Computed values

| Compound | Space group | Method | Result |
|---|---|---|---|
| orthorhombic Nb2FeIr5 | Amm2, No. 38 | r²SCAN | 4d orbital population per Nb atom (occupied states) 4.2; Nb 4d-band center vs. E_F (occupied states) -3.30 eV; 3d orbital population per Fe atom (occupied states) 6.6; Fe 3d-band center vs. E_F (occupied states) -2.90 eV; 5d orbital population per Ir atom (occupied states) 7.9; Ir 5d-band center vs. E_F (occupied states) -3.53 eV |
| orthorhombic AgZnGa2 | Pmna, No. 53 | r²SCAN | 4p orbital population per Ga atom (occupied states) 2.4; Ga 4p-band center vs. E_F (occupied states) -3.95 eV |
| triclinic CsKMo3O10 | P-1, No. 2 | r²SCAN | 2p orbital population per O atom (occupied states) 4.7; centre of gravity of the occupied O 2p states with respect to the top of the valence band -1.90 eV |
| ZrCoIn | Pmma | r²SCAN | 5p orbital population per In atom (occupied states) 2.4; In 5p-band center vs. E_F (occupied states) -2.80 eV |
| Sr2Ti2O5 | C2/m | r2SCAN+U | 3d orbital population per Ti atom (occupied states) 2.2; Ti 3d-band center vs. E_F (occupied states) -4.67 eV; 2p orbital population per O atom (occupied states) 5.1; O 2p-band center vs. E_F (occupied states) -5.33 eV |
| orthorhombic Ba3Ag4Sn4 | Immm, No. 71 | r²SCAN | 5p orbital population per Ba atom (occupied states) 6.0; Ba 5p-band center vs. E_F (occupied states) -13.74 eV; 4d orbital population per Ag atom (occupied states) 9.8; Ag 4d-band center vs. E_F (occupied states) -4.84 eV; 5s orbital population per Sn atom (occupied states) 1.6; Sn 5s-band center vs. E_F (occupied states) -7.16 eV |
| orthorhombic TlCuPaS3 | Cmcm, No. 63 | r²SCAN | 6s orbital population per Tl atom (occupied states) 1.9; centre of gravity of the occupied Tl 6s states with respect to the top of the valence band -5.68 eV; 6p orbital population per Tl atom (occupied states) 0.8; 3d orbital population per Cu atom (occupied states) 9.7; centre of gravity of the occupied Cu 3d states with respect to the top of the valence band -3.07 eV; 6d orbital population per Pa atom (occupied states) 2.5 |
| BaLa2Mn3O9 | P-3c1 | r2SCAN+U | 5p orbital population per Ba atom (occupied states) 5.9; Ba 5p-band center vs. E_F (occupied states) -11.38 eV; 5d orbital population per La atom (occupied states) 1.1; La 5d-band center vs. E_F (occupied states) -3.96 eV; 4f orbital population per La atom (occupied states) 0.2; La 4f-band center vs. E_F (occupied states) -3.07 eV |